BaNi2AsSb (space group I4mm); PBEsol; mean atomic volume: 20.9 A^3/atom